Calculated properties

At the r²SCAN level, Mn<sub>6</sub>Ni<sub>16</sub>As<sub>7</sub> (No. 225) shows a shear modulus of 75 GPa and a Young's modulus of 196 GPa.
At the r²SCAN level, the PbMg<sub>16</sub>Ti<sub>7</sub>O<sub>32</sub> (001) surface (No. 5) shows a surface energy of 1.21 J/m2.
According to r2SCAN+rVV10, the Nb<sub>5</sub>GaSn<sub>2</sub> (211) surface (No. 140) has a surface energy of 2.32 J/m2.
At the r2SCAN+rVV10 level, SnS2 (I-42d) shows a density of 3.74 g/cm³, an energy above competing phases of 108 meV/atom and a cohesive energy of 3.62 eV/atom. In the lab, SnS2 (P-3m1) shows a cohesive energy of 3.49 eV per atom (heats of formation). In the lab, SnS2 (berndtite, P-3m1) shows a density of 4.5 g/cm³ (synthetic).
At the HSE level, MgZn<sub>2</sub>Se<sub>3</sub> (No. 44) shows a calculated band gap of 2.82 eV.
At the r2SCAN, against HSE06's band edges level, a S interstitial in ordered Sr<sub>0.75</sub>Ca<sub>0.25</sub>O (No. 221) shows a defect's donor level, below the conduction-band bottom of 3.41 eV, a defect's acceptor level, above the valence-band top of 3.23 eV and a defect's deepest level, from the nearer band edge of 1.63 eV.
According to r²SCAN, Mg<sub>17</sub>Zn<sub>9</sub>MoO<sub>27</sub> (No. 160) has a shear modulus of 94 GPa and a Young's modulus of 237 GPa.
According to r²SCAN, the Ra<sub>3</sub>V<sub>4</sub>O<sub>13</sub> (20-1) surface (No. 15) has a semilocal ionisation energy of 7.64 eV and a semilocal electron affinity of 4.28 eV.
According to G0W0@r2SCAN (with r2SCAN's spin-orbit coupling added), Ga2Si2O7 (C2/c) has a calculated least direct gap by G0W0 with spin-orbit coupling of 7.37 eV and a calculated excess of the least direct gap over the band gap by G0W0 with spin-orbit coupling of 0.00 eV.
According to r²SCAN, Ba3Mo2O7 (I4/mmm) has an elongation of the equilibrium shape of 1, a flatness of the equilibrium shape of 2.122, a share of the equilibrium shape on its main form of face of 53 %, a mean surface energy of the equilibrium shape of 0.79 J/m², a formation energy of a 5 nm particle of -2.576 eV per atom and a sphericity of the equilibrium shape of 0.80.
According to r²SCAN, ScPd<sub>2</sub> (No. 70) has a magnetic moment of 0.00 μB/atom.
At the r²SCAN level, La<sub>5</sub>Pt<sub>4</sub> (No. 12) shows a calculated band gap of 0.00 eV.
According to the study of a defect in HSE06 (with r2SCAN's lattice and size correction), F on the O site in Y<sub>2</sub>MoO<sub>6</sub> (No. 15) has a defect's deepest level by HSE06, from the nearer band edge of 0.75 eV and a dopant donor level below the conduction-band bottom, by HSE06 of 0.75 eV.
According to HSE, skutterudite Sn3Ir2Se3 (R-3) has a calculated band gap of 1.13 eV.
According to r²SCAN, the SrCu<sub>7</sub>O<sub>12</sub> (110) surface (No. 204) has a surface energy of 1.04 J/m2.
According to r²SCAN, the W<sub>5</sub>Pt<sub>3</sub> (221) surface (No. 65) has a work function of 5.15 eV.
According to vdW-DF-cx, SbTeSe<sub>2</sub> (No. 1) has a density of 5.72 g/cm³ and an energy above competing phases of 111 meV/atom.
According to HSE, CsLuZnSe3 (Cmcm) has a calculated band gap of 3.08 eV.
At the r2SCAN+D4 level, GeSi<sub>2</sub>As<sub>3</sub> (No. 12) shows a bulk modulus of 31 GPa.
According to r²SCAN, the LaMg<sub>2</sub>Si<sub>2</sub> (111) surface (No. 123) has a work function of 3.80 eV.
At the r²SCAN level, Ir<sub>7</sub>Zn (No. 225) shows a bulk modulus of 339 GPa.
At the LDA level, Hf<sub>4</sub>TaN<sub>4</sub> (No. 87) shows a density of 14.58 g/cm³, an energy above competing phases of 49 meV/atom and a states at Fermi level of 0.31 per eV per atom.
At the r2SCAN+rVV10 level, HoBiSe<sub>3</sub> (No. 62) shows a formation energy of -1.29 eV/atom.
At the r²SCAN level, MgZr<sub>2</sub>In<sub>3</sub> (No. 65) (remark: −2.64 eV on another face) shows an adsorption energy of F by r2SCAN of -2.167 eV.